First-principles data

ωB97M-V//ωB97X-D3(BJ) gives gaseous PO2(OH) (name: hydroxodioxophosphorus) an energy of the optimised cation relative to the vertically ionised molecule of -0.49 eV and an anion energy change on optimisation from the neutral molecule's geometry of -1.04 eV.

ωB97M-V//ωB97X-D3(BJ) predicts that gaseous Zr(NCO)(OMe)3 (name: (isocyanato)trimethoxozirconium) has an energy of the optimised cation relative to the vertically ionised molecule of -0.58 eV.

ωB97M-V//ωB97X-D3(BJ) predicts that gaseous GeMe3 (name: trimethylgermanium) has an energy of the optimised cation relative to the vertically ionised molecule of -1.01 eV and an anion energy change on optimisation from the neutral molecule's geometry of -0.66 eV.

ωB97M-V//ωB97X-D3(BJ) gives gaseous ZnMe(NMe2) (name: (dimethylamido)(methyl)zinc) (remark: a structure keeps a stray imaginary mode) an energy of the optimised cation relative to the vertically ionised molecule of -0.18 eV.